Simulation summary

Formula  Space group  Functional  Spectral reflectance R(λ) at 450 nm [%]  Spectral reflectance R(λ) at 550 nm [%]  Spectral reflectance R(λ) at 633 nm [%]  Spectral reflectance R(λ) at 650 nm [%]
hafnium tin carbide  No. 166  r2SCAN  47  46  47  48
La2Pt4SnGe3  P-4m2  r2SCAN  40  46  52  53
Sr-Rh-Ir-Ga compound SrRhIrGa2  No. 119  r2SCAN  49  49  58  59
hafnium gallium silicide Hf2GaSi  No. 11  r2SCAN  46  47  48  48
La-Co-Al compound La6Co2Al  No. 71  r2SCAN  59  59  60  60
lanthanum magnesium manganese germanide LaMgMnGe2  No. 119  r2SCAN  47  49  50  49
Ca-Mg-Sn compound Ca3Mg7Sn4  No. 12  r2SCAN  60  55  55  55
rhodium germanide Rh5Ge3  No. 55  r2SCAN  53  56  58  58